Compound	Symmetry	Case	Method	Coherence fraction κ_C/(κ_P + κ_C) at 300 K from r2SCAN BTE calculations with one element's mass modified [%]	Four-phonon contribution to the total scattering rate of heat-carrying phonons at 300 K with one element's mass modified (BTE, r2SCAN) [%]	Phonon mean free path at 50% cumulative lattice thermal conductivity at 300 K (BTE, r2SCAN, one element's mass changed) [nm]	a-axis lattice thermal conductivity κ_lat at 300 K with mass substitution on one element (r2SCAN, phonon BTE) [W/(m·K)]	r2SCAN lattice thermal conductivity κ_lat in the b direction at 300 K from the Boltzmann transport equation with one element's mass altered [W/(m·K)]	c-axis lattice thermal conductivity at 300 K from the Boltzmann transport equation in r2SCAN with the atomic mass of one element altered [W/(m·K)]
CuZn2GaTe4	I-42m	temperature: 300, mass of: Ga, mass: 27.0	Boltzmann equation in r2SCAN+rVV10, with Ga's mass set to 27	0.86	16.8	204.7	12.70	12.70	12.62
CdP4	P21/c	temperature: 300, mass of: Cd, mass: 31.0	Boltzmann equation in r2SCAN+rVV10, with Cd's mass set to 31	14.17	27.6	5.2	1.56	1.87	2.08
CuGa2AsTe2	I-4m2	temperature: 300, mass of: Te, mass: 79.0	Boltzmann equation in r2SCAN, with Te's mass set to 79	0.96	10.4	172.3	14.81	14.81	10.03
hexagonal LiZnSb	P63mc	temperature: 300, mass of: Li, mass: 1.0	Boltzmann equation in r2SCAN, with Li's mass set to 1	2.91	16.4	20.5	3.86	3.86	4.65
ordered AgInSe0.5S1.5	C2	temperature: 300, mass of: Ag, mass: 63.5	Boltzmann equation in r2SCAN, with Ag's mass set to 63.5	11.28	32.7	25.2	1.07	0.90	1.18
CaPo	Fm-3m	temperature: 300, mass of: Po, mass: 40.0	Boltzmann equation in r2SCAN, with Po's mass set to 40	0.67	19.3	26.7	12.92	12.92	12.92
Ca3GeN3	R-3	temperature: 300, mass of: Ge, mass: 28.1	Boltzmann equation in r2SCAN, with Ge's mass set to 28.1	5.49	4.5	48.2	7.07	7.07	6.26
Ba3Co(CN)3	P63/m	temperature: 300, mass of: Co, mass: 192.2	Boltzmann equation in r2SCAN, with Co's mass set to 192.2	4.72	19.9	50.1	2.42	2.42	4.08
chalcopyrite ZnSnP2	-	temperature: 300, mass of: P, mass: 74.9	Boltzmann equation in r2SCAN+rVV10, with P's mass set to 74.9	1.02	8.7	260.8	22.71	22.71	23.69
HgBeTe2	I-42d	temperature: 300, mass of: Hg, mass: 112.4	Boltzmann equation in r2SCAN+rVV10, with Hg's mass set to 112.4	4.18	24.4	75.1	2.60	2.60	2.20
Cu2HgSiTe2Se2	Fmm2	temperature: 300, mass of: Hg, mass: 112.4	Boltzmann equation in r2SCAN+rVV10, with Hg's mass set to 112.4	10.52	32.4	11.7	1.13	1.31	0.87
TiNb3O6	R-3	temperature: 300, mass of: Ti, mass: 300.0	Boltzmann equation in r2SCAN, with Ti's mass set to 300	2.74	3.4	201.3	8.52	8.52	9.79
Ac3BiO7	Cmcm	temperature: 300, mass of: Ac, mass: 138.9	Boltzmann equation in r2SCAN, with Ac's mass set to 138.9	13.03	17.0	48.1	2.14	3.42	4.50
ZnBeSi2N4	I-4	temperature: 300, mass of: Zn, mass: 27.0	Boltzmann equation in r2SCAN, with Zn's mass set to 27	0.16	1.9	192.0	73.24	73.24	90.41
AgZnGaTe3	Cm	temperature: 300, mass of: Te, mass: 79.0	Boltzmann equation in r2SCAN+rVV10, with Te's mass set to 79	2.68	24.8	87.2	2.61	3.38	2.57
ordered Mg0.2Cd0.8Se	I-4	temperature: 300, mass of: Se, mass: 32.1	Boltzmann equation in r2SCAN+rVV10, with Se's mass set to 32.1	1.73	27.9	227.6	5.56	5.56	4.47
Li2GeS3	Cmc21	temperature: 300, mass of: Ge, mass: 28.1	Boltzmann equation in r2SCAN, with Ge's mass set to 28.1	2.88	13.3	63.1	5.78	6.53	7.92
chalcopyrite CdSiAs2	-	temperature: 300, mass of: Si, mass: 112.4	Boltzmann equation in r2SCAN+rVV10, with Si's mass set to 112.4	1.31	12.6	221.0	8.25	8.25	7.71
Li2MgSnS4	I-4	temperature: 300, mass of: Li, mass: 112.4	Boltzmann equation in r2SCAN, with Li's mass set to 112.4	2.16	10.6	107.5	4.01	4.01	4.66
NaAlPH	P63mc	temperature: 300, mass of: Na, mass: 3.0	Boltzmann equation in r2SCAN+rVV10, with Na's mass set to 3	2.07	13.9	32.7	14.38	14.38	3.40
ThTi2O6	C2/c	temperature: 300, mass of: Th, mass: 47.9	Boltzmann equation in r2SCAN, with Th's mass set to 47.9	15.72	5.7	25.0	4.27	4.28	6.15
ordered Mg0.5Hg0.5Te	I-42d	temperature: 300, mass of: Mg, mass: 200.6	Boltzmann equation in r2SCAN+rVV10, with Mg's mass set to 200.6	9.00	39.0	21.7	0.91	0.91	0.96
ordered AgAlTe0.5S1.5	C2	temperature: 300, mass of: Ag, mass: 63.5	Boltzmann equation in r2SCAN, with Ag's mass set to 63.5	16.74	23.8	13.5	0.96	0.88	1.07
chalcopyrite CdSnP2	I-42d	temperature: 300, mass of: Cd, mass: 56.2	Boltzmann equation in r2SCAN+rVV10, with Cd's mass set to 56.2	1.00	21.0	316.0	23.42	23.42	25.78